First-principles data

Formula & Space group & Case & Method & Calculated energy gap [eV] \\
\hline
KNaBeGeBr6 & R3 & on the lattice of KNaBeGeCl6 & HSE06 hybrid DFT & 4.45 \\
ZnY2Cu2 & P4/mbm, #127 & - & r2SCAN+D3(BJ) & 0.00 \\